formula  system  theory  remark  result
amorphous 1:4:1 indium-gallium-zinc oxide  Ga atom (bonded to 4 O; 3.60 Å from the defect) at interstitial H (charge -1; as a hydroxyl; nearest metals In at 2.4 Å, Ga at 2.5 Å, Ga at 2.7 Å, In at 2.8 Å and In at 2.8 Å)  LAK on r2SCAN geometries  such values missed their lab check; a learned potential made the glass; metals trap two of the electrons, and in HSE06 such forms are almost never as stable as charge +1; includes a lasting rearrangement of the glass  ⁷¹Ga quadrupole coupling constant (C_Q) 16.3 MHz
amorphous Ga-Zn oxide (Ga:Zn = 5:1)  Ga atom (bonded to 4 O; 3.31 Å from the defect) at an O vacancy holding two H (charge 0; as two H on metals; the missing O was bonded to 2 Ga and 1 Zn; nearest metals Ga at 1.7 Å, Ga at 1.9 Å, Zn at 2.0 Å, Ga at 3.0 Å and Ga at 3.2 Å)  LAK on r2SCAN geometries  such values missed their lab check; a learned potential made the glass  ⁷¹Ga quadrupole coupling constant (C_Q) -13.4 MHz
indium gallium oxide (amorphous, 1 In per 5 Ga)  Ga atom (bonded to 4 O; to 5 O without the defect; 2.09 Å from the defect) at an O vacancy (charge 0; the missing O was bonded to 3 Ga; nearest metals Ga at 1.4 Å, Ga at 1.7 Å, Ga at 2.1 Å, Ga at 3.1 Å and Ga at 3.6 Å)  LAK on r2SCAN geometries  such values missed their lab check; a learned potential made the glass  ⁷¹Ga quadrupole coupling constant (C_Q) 39.7 MHz
gallium zinc oxide (amorphous, 1 Ga per 1 Zn)  Ga atom (bonded to 5 O; 3.64 Å from the defect) at interstitial H (charge -1; as H on metal; nearest metals Zn at 1.6 Å, Zn at 1.8 Å, Ga at 2.8 Å, Zn at 2.9 Å and Zn at 2.9 Å)  r²SCAN  such values missed their lab check; a learned potential made the glass; usually not the lowest form at this charge  ⁷¹Ga quadrupole coupling constant (C_Q) 15.3 MHz; quadrupolar asymmetry 0.66